Computed values

Compound; Symmetry; Case; Theory; Remark; Result
α-In₂Se₃-structured AlInS₂Se monolayer ordered S-Al-Se-In-S from its bottom face; -; AbCaB form (two octahedral metals, centred middle anion) strained to the polar lattice, vs. polar form with the bottom metal fourfold; HSE06 on r²SCAN+rVV10 geometries; not checked against measurements; E − E_polar 166.42 meV per 5-atom cell
first transition state in the aqueous cleavage of the Si-N bond of Si(OSi(OH)3)(OH)2-NHSiH3 (a cluster model of nitride with silica on it) by water (helped by NH3); -; "3 further explicit waters, etchant at 1 mol/L, associative path; at this point: Si-O forms and H transfer"; ωB97M-V/SMD//B3LYP-D4; -; "Wiberg bond order between the central Si and the leaving N 0.78; IAO charge on the central Si atom 1.84 e; IAO charge on the leaving N -1.18 e; WBI of the forming Si–O bond 0.28"
ZnInGaO4; R3m; As on Ga's site, ordered model, charge +2; PBEsol (partly with r²SCAN force constants) + T-matrix; "not checked against measurements; the defect's scattering is probably a little low; a charged defect's resonance can depend on the cell's size; the real, disordered material conducts heat much less well"; lowest phonon resonance frequency (sharp or broad resonance) in the scattering phase shifts 4.8 THz
h-boron nitride; #194; Al on the B site, net spin moment: 1 μB for charge -1, 0 μB for charge -2; r2SCAN; "one charge is never the lowest (negative U); such values missed their lab check"; "lattice relaxation energy in charge state -1, starting from the relaxed structure of charge state -2 1.04 eV; Huang–Rhys factor on the q = -1 potential energy surface, starting from the q = -2 structure 23; effective mode energy in charge state -1, one-dimensional -1/-2 configuration coordinate 41 meV; lattice relaxation energy in charge state -2, starting from the relaxed structure of charge state -1 0.93 eV; Huang–Rhys factor on the q = -2 potential energy surface, starting from the q = -1 structure 18; effective mode energy in charge state -2, one-dimensional -1/-2 configuration coordinate 46 meV"
oxygen interstitial in the subsurface region of RuAl(100) (Al-terminated); -; 9.8 O/nm² adlayer (7 per cell), weakest-bound atom placed in its most stable position at most 2.15 Å beneath the surface, all others adsorbed; RPBE on rescaled rev-vdW-DF2 geometries; "the same calculation in rev-vdW-DF2 missed its lab check on pure metals; the layer reconstructs the surface, and other reconstructions may be lower; metastable, as a structure with a displaced host atom lies lower"; energy relative to the O adatom 1.04 eV
reaction Al(CH3)2(Cp)* → Al(CH3)(Cp)* + CH3* on Al-terminated NiAl(100); -; -; r²SCAN+rVV10//rev-vdW-DF2; the same calculation in rev-vdW-DF2 missed its lab check; transition-state energy referenced to the vapour-phase reactant -2.28 eV
aqueous cleavage of the Sn-O bond of Sn(OH)3-OSn(OH)2CH3 (a cluster model of a tin-oxo resist) by acid hydrolysis with H3O⁺; -; 1 M etchant, +3 explicit H2O, hydrolytic cleavage; ωB97M-V/C-PCM//B3LYP-D4; "this method missed its lab check; the metal has fewer neighbors than in many solids, so may react far more easily than its film; the metal may hold too few waters; ωB97M-V's barriers on metals are below measured ones; forms with a further bridge, which can be much lower, were left out"; "ΔG‡ at 25 °C (maximum rise in G from the reactants or any prior minimum) 39.5 kJ/mol; log10 of the pseudo-first-order Eyring rate constant per bond in s⁻¹ at 25 °C and 1 mol/L etchant 5.9"
the gas-phase dissociation Co(CF3)(CO)3 → Co(CO)3 + CF3; -; -; B2GP-PLYP-D3(BJ)//ωB97X-D3(BJ); "not checked against measurements; the double hybrid and the other functionals disagree; a ground state's spin is unsure; spin-contaminated"; bond dissociation energy (BDE) at 0 K 2.93 eV
α-cristobalite SiO₂(101) surface with 4.9 single silanol groups/nm²; -; "reaction Ta-O-H* + LaCp3 → Ta-O-La(C5H5)2* + CpH (next cycle's ligand exchange; following O-H* + TaCl5 → O-TaCl4* + HCl and then O-TaCl4* + H2O → O-TaCl3(OH)* + HCl and then O-TaCl3(OH)* + H2O → O-TaCl2(OH)2* + HCl and then O-TaCl2(OH)2* + H2O → O-TaCl(OH)3* + HCl and then O-TaCl(OH)3* + H2O → O-Ta(OH)4* + HCl; the grafted Ta is bonded to one O and one OH of the surface), 1.63 nm² supercell"; RPBE//r²SCAN+rVV10; not checked against measurements; "adsorption energy prior to reaction (negative values indicate binding) 0.06 eV; reaction energy after byproduct desorption, relative to the separated reactants -0.26 eV; reaction energy from separated reactants to separated products at the most favorable site found -0.34 eV; reaction energy from isolated reactants to adsorbed products (before desorption) -0.03 eV; volatile by-product desorption energy -0.23 eV"
bare (-111) surface of monoclinic HfO₂; -; "C atom (in C9H21O3Ti; bonded to H, O and 2 C; one of 3 alike) of the adsorbed product of the step Ti(OiPr)4 → Ti(OiPr)3* + OiPr*, surface coverage 0.76 nm⁻²"; r²SCAN ΔSCF on r²SCAN+rVV10 geometries; "not checked against measurements; the product may have lower forms"; "core-level C 1s binding-energy shift (relative to C bonded to H, O and 2 C in gaseous Ti(OiPr)4) 0.02 eV; initial-state part of the C 1s shift (relative to C bonded to H, O and 2 C in gaseous Ti(OiPr)4) 1.04 eV; final-state (screening) part of the C 1s shift (relative to C bonded to H, O and 2 C in gaseous Ti(OiPr)4) -1.02 eV"
bare Cu(111) surface; -; "reaction WCl4* → WCl3* + Cl* (further dissociation; following WCl5 → WCl4* + Cl*; the grafted W is bonded to seven Cu of the surface), 0.88 nm² surface cell"; r²SCAN+rVV10; -; "q_B(reacting Cu, TS) 0.11 e; q_B(reacting W, TS) 1.49 e; q_B(reacting Cl, TS) -0.55 e"
reaction IrCp(CO)2* → IrCp(CO)* + CO* on Ir(211) precovered with 1.6 (Cp) per nm²; -; surface cell area 1.82 nm²; rev-vdW-DF2; this method missed its lab check on clean surfaces' barriers; "activation energy from the adsorbed reactant 0.04 eV; transition-state energy referenced to the vapour-phase reactant -4.56 eV; transition-state energy relative to that on the clean surface, both referenced to the gas phase 0.27 eV"